First-principles data

Nb3TiC2N2 (P3m1) | GGA-PBEsol | optical reflectivity at a wavelength of 589 nm 43.30 % | RI at 589 nm 3.681 | k at 589 nm 2.015 | RI at 193 nm 2.307 | k at 193 nm 2.232
tetragonal Ac2HfN2O2 (I4/mmm) | revPBE0 | optical reflectivity at a wavelength of 589 nm 16.74 % | RI at 589 nm 2.385 | k at 589 nm 0.000 | RI at 193 nm 2.531 | k at 193 nm 1.268
W4Fe5Ge (P4/mmm) | GGA-PBEsol | optical reflectivity at a wavelength of 589 nm 58.78 % | RI at 193 nm 1.238
tetragonal GdPtPO (P4/nmm) | GGA-PBEsol | optical reflectivity at a wavelength of 589 nm 22.96 % | RI at 589 nm 2.757 | k at 589 nm 0.445 | RI at 193 nm 2.193 | k at 193 nm 1.529
NbSn2S3Se3 (R3), at 6 GPa | r2SCAN+rVV10 | optical reflectivity at a wavelength of 589 nm 33.35 % | RI at 589 nm 3.125 | k at 589 nm 1.318 | RI at 193 nm 1.864 | k at 193 nm 2.459
tetragonal MgCuSTe (P4/mmm), P = 3 GPa | GGA-PBEsol (remark: doubtful) | optical reflectivity at a wavelength of 589 nm 14.68 %
rhombohedral Au6Al (R-3) | r2SCAN meta-GGA | optical reflectivity at a wavelength of 589 nm 70.23 % | k at 589 nm 3.411 | k at 193 nm 1.512
hexagonal WNi3 (P6_3/mmc), (11-20) biaxial strain, ε = +3.6% | r2SCAN meta-GGA | optical reflectivity at a wavelength of 589 nm 66.23 % | RI at 589 nm 4.605 | k at 589 nm 4.809 | RI at 193 nm 1.072 | k at 193 nm 2.203
Cr (Im-3m), -0.5% biaxial strain in the (001) plane | GGA-PBEsol | optical reflectivity at a wavelength of 589 nm 62.39 % | RI at 589 nm 4.484 | RI at 193 nm 0.747; vs measured: unstrained Cr (Im-3m): refractive index 3.19 (at 633 nm)
tetragonal MnPt6In (P4/mmm) | r2SCAN meta-GGA | optical reflectivity at a wavelength of 589 nm 59.40 % | RI at 589 nm 3.408 | k at 589 nm 3.761 | RI at 193 nm 1.654 | k at 193 nm 1.698
orthorhombic Zr2Al3 (Fdd2), (001) biaxial strain, ε = -3% | r2SCAN meta-GGA | optical reflectivity at a wavelength of 589 nm 50.53 % | RI at 589 nm 3.522 | k at 589 nm 2.834 | RI at 193 nm 1.747 | k at 193 nm 2.692
tetragonal NbIr (P4/mmm), [001] axis strained by +2%, remaining dimensions unchanged | r2SCAN meta-GGA | optical reflectivity at a wavelength of 589 nm 56.32 % | k at 589 nm 3.286 | RI at 193 nm 1.225 | k at 193 nm 2.764
trigonal Ge3TeSSe4 (P3m1) | rev-vdW-DF2 | optical reflectivity at a wavelength of 589 nm 41.00 % | RI at 589 nm 2.950 | k at 589 nm 2.097 | RI at 193 nm 1.059 | k at 193 nm 2.490
monoclinic In3Al2N3As2 (Cm) | r2SCAN meta-GGA | optical reflectivity at a wavelength of 589 nm 26.88 % | RI at 589 nm 3.122 | k at 589 nm 0.295 | RI at 193 nm 2.114 | k at 193 nm 2.060
tetragonal CrRh2Pb (I4/mmm), +2% biaxial strain in (001), no Poisson relaxation | TM | optical reflectivity at a wavelength of 589 nm 63.35 % | RI at 589 nm 3.335 | k at 589 nm 4.196 | RI at 193 nm 1.594 | k at 193 nm 2.186
tetragonal Pd12AuGe3 (P4/mmm), same cell size and shape as Pd12AuSn3 | r2SCAN meta-GGA | optical reflectivity at a wavelength of 589 nm 66.48 % | RI at 589 nm 2.909 | k at 589 nm 4.408 | RI at 193 nm 1.169 | k at 193 nm 1.677
trigonal Sn2WMoSe8 (P3m1), same cell size and shape as Sn2WMoS8 | r2SCAN+rVV10 | optical reflectivity at a wavelength of 589 nm 42.12 % | RI at 589 nm 4.176 | k at 589 nm 1.438 | RI at 193 nm 1.823 | k at 193 nm 2.749
tetragonal Sr2Ir2GeSi (P4mm) | DFT-LDA (remark: doubtful: it relaxed to a cell whose proportions differ from the given one's by over 8%) | optical reflectivity at a wavelength of 589 nm 42.78 % | RI at 589 nm 2.444 | k at 589 nm 2.286 | RI at 193 nm 1.525 | k at 193 nm 1.693
monoclinic Hg3BiI3 (Pm), -4.5% strain applied along the [010] axis | GGA-PBEsol | optical reflectivity at a wavelength of 589 nm 35.68 % | RI at 589 nm 3.288 | RI at 193 nm 1.447 | k at 193 nm 1.682
tetragonal Hf2VSi2 (P4/mbm) | SCAN+rVV10 | optical reflectivity at a wavelength of 589 nm 50.89 % | RI at 589 nm 3.313 | k at 589 nm 2.895 | RI at 193 nm 2.210 | k at 193 nm 2.420
orthorhombic Ag2AsOF5 (Imm2), +2% biaxial strain in (001), no Poisson relaxation | DD-RSH-CAM | optical reflectivity at a wavelength of 589 nm 2.738 % | RI at 589 nm 1.397 | k at 589 nm 0.000 | RI at 193 nm 1.490 | k at 193 nm 0.000
tetragonal Pd5PbAs (P4/mmm), (001) biaxial strain, ε = -1.6% | OFR2 | optical reflectivity at a wavelength of 589 nm 63.81 % | RI at 589 nm 2.806 | k at 589 nm 4.066 | RI at 193 nm 1.496 | k at 193 nm 1.794
monoclinic AlTeS (P2_1/c), same cell size and shape as InTeS | GGA-PBEsol | optical reflectivity at a wavelength of 589 nm 26.07 % | RI at 589 nm 1.545 | k at 589 nm 1.372 | RI at 193 nm 1.740 | k at 193 nm 2.131
tetragonal uranium diantimonide (P4/nmm), +0.5% strain applied along the [100] axis | r2SCAN meta-GGA (remark: doubtful: the cells may be in different spin or electronic states, so their differences needn't come from the stated change) | optical reflectivity at a wavelength of 589 nm 50.10 % | RI at 589 nm 3.467 | k at 589 nm 2.800 | RI at 193 nm 1.560 | k at 193 nm 2.757